optB86b-vdW run on GaHgTe2 in No. 140 finished: density of states within about 0.2 eV of the Fermi level = 0.513 states/eV per atom
DFT (PBEsol) run on cesium tellurium bromide in No. 225, on the lattice of Cs2TeI6 finished: bulk modulus = 2 GPa